Crystal & Case & Method & Remark & Result \\
\hline
amorphous indium zinc oxide with an atomic In:Zn ratio of 1:5 & O atom (bonded to 2 In and 2 Zn at 2.07 to 2.40 Å), defect-free, melt-quenched sample 5 & HSE06 on r2SCAN geometries & such values missed their lab check; a learned potential made the glass & ¹⁷O quadrupolar coupling constant C_Q 4.44 MHz \\
c-BN & $\mathrm{Fe_{B}}$ defect, 1 × 10^20 defects per cm^3, each with charge -2 and 3 unpaired electrons, no phonon scattering by free carriers & HSE06 (partly with r2SCAN force constants) + T-matrix and Boltzmann transport & the same calculation in r2SCAN missed its lab check on dopants that give free carriers; the defect's scattering is probably a little low; leaves out scattering by the defect's spin or reorientation; from a small supercell, whose images affect the defect strongly & decrease in the lattice contribution to the thermal conductivity at room temperature 62 %; excess thermal resistivity at room temperature 1.8 m K/kW \\
180° (010) wall between ferroelectric domains of Pca21 orthorhombic Zr$_{0.821}$Ce$_{0.179}$O$_{2}$ & tetragonal pattern flipped at the wall, polar layers unshifted, local structure as in the Pbca phase, one random solid-solution snapshot, N = 168 sites & HSE06 on r2SCAN+rVV10 geometries & not checked against measurements & domain wall energy 9 mJ/m² \\
the reaction H2* + Cl* → HCl* + H* on Si-terminated Mo5Si3(110) & - & harmonic transition-state theory on optB88-vdW//rev-vdW-DF2 & the same calculation in rev-vdW-DF2 missed its lab check on barriers & log10 of the forward rate coefficient in s⁻¹ per surface site at 200 °C, for unit coverages of the reactants -5.1; log10 of the forward rate coefficient in s⁻¹ per surface site at 300 °C, for unit coverages of the reactants -2.6; log10 of the forward rate coefficient in s⁻¹ per surface site at 400 °C, for unit coverages of the reactants -0.8; lg(k$_{rev}$/s⁻¹) at 300 °C, site-normalised, unit coverages 7.4 \\
H interstitial in 5:1:3 (In:Ga:Zn) amorphous In-Ga-Zn oxide & - & HSE06 (relaxed in HSE06) & a learned potential made the glass; the activation energy is too high, to judge by measurements & inter-sample standard deviation of the long-range activation barrier for migration from the deepest site, charge state +1 0.18 eV \\
cubic Y$_{2}$O$_{3}$ & $\mathrm{Ca_{Y}}$–$\mathrm{F_{O}}$ complex, charge +1, spin 1/2, on the Y site with 6 O at a mean 2.28 Å, about C1 symmetry, nucleus: O with 4 Y at 2.24 to 2.34 Å, 2.84 Å from the atom with the most spin & r2SCAN on HSE06 geometries & in a test radical the isotropic part was over 25% off the all-electron value & ¹⁷O Fermi contact term -12.9 MHz; axial component of the ¹⁷O hyperfine tensor, (A∥ − A$_{iso}$)/2 -15.6 MHz \\
SiBr$_{2}$I/ScSi(010) (Sc/Si-terminated, axis convention c < a < b) & - & rev-vdW-DF2 & some starts fell apart, so it may be short-lived & net Bader charge of the adsorbate -1.05 e; ΔWF on adsorption, 1.16 nm² per adsorbate 1.09 eV; top harmonic vibrational frequency of the adsorbed species 339 cm⁻¹ \\
α-cristobalite SiO2(101) with 4.9 single silanols per nm² & reaction La-O-H* + SiH(NMe2)3 → La-O-SiH(NMe2)2* + HNMe2 (next cycle's ligand exchange; following O-H* + LaCp3 → O-La(C5H5)2* + CpH and then O-La(C5H5)2* + H2O → O-La(C5H5)(OH)* + CpH and then O-La(C5H5)(OH)* + H2O → O-La(OH)2* + CpH; the grafted La is bonded to two O and two OH of the surface), 1.63 nm² cell & RPBE//r2SCAN+rVV10 & r2SCAN+rVV10 missed its lab check on barriers; a higher saddle may lie on the way; the reference surface relaxed to a lower form; the starting fragment isn't quite the equation's & reaction barrier with respect to the adsorbed initial state 0.48 eV; relative energy of the TS (separated reactants = 0) 0.54 eV \\
reaction MoO2(acac)2* → MoO(acac)2* + O* on Mo(110) precovered with 1.7 acac per nm² & 1.75 nm² cell, acac: acetylacetonate & rev-vdW-DF2 & this method missed its lab check on clean surfaces' barriers; the saddle has no imaginary mode on a rigid slab; the layer rearranges into a higher form than its reference, and a lower one may exist; the search may have missed a lower arrangement of the layer & activation energy from the adsorbed reactant 0.82 eV; energy of the activated complex relative to the reactant in the gas phase -4.62 eV; ΔE$_{TS}$ relative to the clean surface (gas-phase reference for both) 1.19 eV \\
hydroxylated α-Al$_{2}$O$_{3}$(0001) with 15.3 bridging OH/nm² & reaction O-H* + VO(OiPr)3 → O-VO(OiPr)2* + iPrOH (first ligand exchange), 1.37 nm² supercell & r2SCAN+rVV10 & not checked against measurements & adsorption energy before reaction (negative if bound) -1.52 eV; ΔE$_{rxn}$ from the separated reactants to the separated products -0.59 eV; energy of reaction from isolated reactants to isolated products, at the best site identified -0.74 eV; reaction energy to the adsorbed product state, referenced to the separated reactants, before desorption -0.93 eV; desorption energy of the gaseous product 0.34 eV \\
gas-phase reaction Al(CH3CH(CH3)O)(CH3)2 + Si(OH)2(OSiH3)2 → Al(OSi(OH)(OSiH3)2)(CH3)2 + CH3CH(CH3)OH & second reactant: a molecular model of a geminal silanol; surface modeled: silica & collision-limit rate theory on PW6B95-D3(BJ)//ωB97X-D3(BJ) & not checked against measurements; no saddle was found, and the real rate may be far lower; the pair has a much lower bound form, so the molecule may stay on the site instead; the new group bends back onto the metal, which a surface may not allow & log10 of an upper limit on the rate constant (cm³ molecule⁻¹ s⁻¹) at 100 °C in the high-pressure limit -9.6; log10 of an upper limit on the rate constant (cm³ molecule⁻¹ s⁻¹) at 200 °C in the high-pressure limit -9.5; log10 of an upper limit on the rate constant (cm³ molecule⁻¹ s⁻¹) at 300 °C in the high-pressure limit -9.5; log10 of an upper limit on the rate constant (cm³ molecule⁻¹ s⁻¹) at 400 °C in the high-pressure limit -9.4 \\
clean Ta(110) & C atom (in C2H6N; bonded to 3 H and N; one of 2 alike) of the adsorbed product of the step Hf(NMe2)4 → Hf(NMe2)3* + NMe2*, surface coverage 0.81 nm⁻² & PBEsol ΔSCF on r2SCAN+rVV10 geometries & its lab check passed, but had no case like this; the product may have lower forms & C 1s core-level binding energy (CLBE, Fermi-level reference, aligned to one measured peak) 285.39 eV \\
hydroxylated monoclinic HfO2(-111), with 2.3 terminal OH and 2.3 bridging OH per nm² & N atom (in C4H12NSi; bonded to 2 C and Si, and to Hf of the surface) of the adsorbed product of the step O-H* + SiH2(NEt2)2 → O-SiH2(NEt2)* + HNEt2, coverage 0.76 per nm² & HSE06 ΔSCF on r2SCAN+rVV10 geometries & not checked against measurements; the product may have lower forms & shift in N 1s binding energy relative to N bonded to 2 C and Si in the gas-phase SiH2(NEt2)2 molecule 0.27 eV \\
amorphous gallium zinc oxide with an atomic Ga:Zn ratio of 1:2 & Zn atom (bonded to 4 O; 3.50 Å from the defect) at interstitial H (charge -1; as a hydroxyl; nearest metals Zn at 2.5 Å, Ga at 2.5 Å, Zn at 2.6 Å, Ga at 2.7 Å and Zn at 2.8 Å) & DFT-r2SCAN & not checked against measurements; a learned potential made the glass; it may ionize in a larger cell; metals trap two of the electrons, and in HSE06 such forms are almost never as stable as charge +1; without the cell's charged background, about 0.2 eV higher per unit of positive charge; with the core hole its sign may differ & Zn 1s binding energy shift in the initial-state approximation, relative to the Zn mean in the pristine film -0.50 eV; Zn 1s BE shift (initial state only, same atom, defective minus pristine) -0.10 eV \\
dissociation of adsorbed Si$_{3}$H$_{8}$ into adsorbed SiH$_{3}$SiH$_{2}$ and SiH$_{3}$ on Si-terminated TaSi$_{2}$(10$\bar{1}$2) with 7.9 preadsorbed Br atoms per nm² & supercell area of 1.53 nm² & optB88-vdW//rev-vdW-DF2 & not checked against measurements; the surface itself rearranges; an adsorbed state may be short-lived; it may split as it lands; the layer has a lower arrangement that the search missed; may include a further rebuilding of the surface & ΔE of reaction with adsorbates at infinite separation 1.53 eV \\
amorphous InGaZnO4 with 6.9 OH per nm² & band of the O-H stretch of hydrogen-bonded OH bonded to Si (one mode per cell) at the reacting site after the step O-Si(SiCl3)Cl2* + H2O → O-Si(SiCl3)Cl(OH)* + HCl (earlier: Si2Cl6 binds at O-H and loses Cl as HCl; SiCl3 = trichlorosilyl), 1.2 nm² cell & rev-vdW-DF2 & not checked against measurements; one small patch, and a learned potential made the glass; the product may have lower forms & IR intensity per cell with the field normal to the surface 190 km/mol \\